## NbVP2 (space group P-3m1)
PET-OMat-S (machine-learned potential) results
bulk modulus B_0: 158 GPa

## WNi3 (space group I4/mmm)
DFT (PBEsol) results
resistivity–mean free path product in the basal plane: 7.442 10⁻¹⁶ Ω m²
product of resistivity and electron mean free path along the c direction: 23.36 10⁻¹⁶ Ω m²
Poisson's ratio ν_H in the Hill approximation: 0.320
longitudinal sound speed in the polycrystalline material: 5.737 km/s
polycrystalline shear wave velocity: 2.950 km/s
θ_D from the mean sound velocity: 435.7 K

## Ni2CuW (space group I-4m2)
MACE-MPA-0 (machine-learned potential) results
atomic volume: 12.2 Å^3/atom

## SnCuTi2 (space group P4/mmm)
LAK results
calculated band gap: 0.00 eV

## Cd3Mg3Se2Te4 (space group P3m1)
LMBJ results
calculated minimum direct energy gap: 1.967 eV

## Cd2BeSeTe2 (space group Imm2)
DFT (PBEsol) results
bulk modulus B_0: 50 GPa

## AlCa3O (space group Pm-3m), +0.5% axial strain in the [110] direction
HSE03 results
density of states within about 0.2 eV of the Fermi energy: 0.543 states/eV per atom

## GaSb2O4Br (space group P4/mmm), on the lattice of InSb2O4Br
M11 results
calculated minimum direct energy gap: 7.042 eV
median optical excitation energy: 11.36 eV